{"compound": "MgZrNi2Bi2", "space_group": "I-42d", "system": "(110) surface, 4.4 Å film", "method": "HSE12s", "calculated electronic band gap [eV]": 0.67}
{"compound": "Al2 Ga1 In2 Sb5", "space_group": "I4̄m2", "method": "DFT-r2SCAN", "formation energy [eV per atom]": -0.23}
{"compound": "Pd1 Y1 Zn4", "space_group": "F4̄3m", "system": "Ta substitutional on Y, substitution level 1/4", "method": "r²SCAN+SOC", "electronic density of states near the Fermi level (within about 0.4 eV) [states/eV per atom]": 0.398}
{"compound": "Ag5 Br2 F3", "space_group": "C2/m", "method": "DFT (LDA)", "remark": "doubtful: it includes the strain energy of another functional's geometry", "formation energy [eV per atom]": -0.79}
{"compound": "Co3Zn2Ge2", "space_group": "R-3m", "system": "Rh substituting for Co (11-fold site), 1 in 12", "method": "r²SCAN+rVV10", "ΔE_sub [eV]": -0.77}
{"compound": "Cd1 Mg1 Se1 Te1", "space_group": "Cc", "system": "neutral interstitial Xe, supercell size: 32 atoms, reference: pure elements", "method": "DFT-PBEsol", "energy of formation [eV]": 2.80}
{"compound": "Sn3PtS8", "space_group": "R-3m", "method": "MACE-MPA-0+D3(BJ) (machine-learned potential)", "remark": "without LO-TO splitting", "ω_max(Γ) [cm⁻¹]": 334}
{"compound": "As1 Pt1 Y1", "space_group": "P6₃/mmc", "system": "Hf substitutional on Y (site 1 of 2), substitution level 1/12", "method": "DFT-r2SCAN", "a-axis lattice constant [Å]": 4.256, "unit cell dimension c [Å]": 15.28, "average distance from the dopant site to its 12 nearest neighbors [Å]": 3.070, "ΔV/V (per-atom volumes) [%]": -1.129}
{"compound": "Al3 As2 In1 P2", "space_group": "Amm2", "system": "neutral As monovacancy (next to 2 Al and 2 In), supercell size: 32 atoms, reference: pure elements", "method": "DFT-PBEsol", "energy of formation [eV]": 2.50}
{"compound": "Ga4 Mn1", "space_group": "Im3̄m", "system": "Ag substitutional on Ga, substitution level 1/32", "method": "DFT-PBEsol", "electronic density of states near the Fermi level (within about 0.4 eV) [states/eV per atom]": 0.357, "total spin moment m_s of the cell [Bohr magnetons]": 0.000, "maximum local spin moment [Bohr magnetons]": 0.890}
{"compound": "Ag1 Au5 Hg1 Pd2", "space_group": "Cm", "method": "PET-OMAD-S (machine-learned potential)", "G_H [GPa]": 31.50, "E_Hill [GPa]": 88.46, "Γ-point frequency of the computational cell's topmost phonon branch [cm⁻¹]": 165.6, "mixing energy relative to Pd₂Au₅Ag₂ and Pd₂Au₅Hg₂ in the C2/m structure [meV/atom]": -2.753, "Poisson's ratio (Voigt–Reuss–Hill average)": 0.404, "isotropic aggregate V_P [km s⁻¹]": 3.422}
{"compound": "Ir1 Ti1 Zn2", "space_group": "F4̄3m", "system": "Nb substitutional on Ti, substitution level 1/8", "method": "DFT-HSE06", "electronic density of states near the Fermi level (within about 0.4 eV) [states/eV per atom]": 0.524}
{"compound": "Co1 In5", "space_group": "I4/mcm", "method": "DFT-r2SCAN", "a-axis lattice constant [Å]": 7.092, "unit cell dimension c [Å]": 10.44}
{"compound": "Ag1 Cu1 Ni1 Sn1(010) slab", "space_group": "Ama2", "system": "8.9 Å thick film", "method": "r²SCAN+rVV10", "surface energy γ [J/m²]": 1.12}
{"compound": "Ru2Al3", "space_group": "I4/mmm", "system": "In substituting for Ru, 1 in 10", "method": "DFT-r2SCAN", "electronic density of states near the Fermi level (within about 0.4 eV) [states/eV per atom]": 0.273}
{"compound": "Ga1 Lu2 Ni1", "space_group": "P4/mmm", "method": "PBEsol+DMFT", "highest long-lived on-site d-electron moment in the paramagnetic (PM) phase [Bohr magnetons]": 0.099, "largest equal-time local magnetic moment of any d shell [Bohr magnetons]": 1.036, "quasiparticle mass renormalization": 1.141}